DFT results

Y₂TlF₇ (Cmmm) by r2SCAN shifted to the HSE06 gap → n_∞ 1.56, high-frequency relative permittivity 2.44, 589 nm refractive index 1.58, optical anisotropy Δn in the long-wavelength limit 0.009, birefringence value (Δn) at λ = 589 nm 0.009, Abbe number (ν_d) 55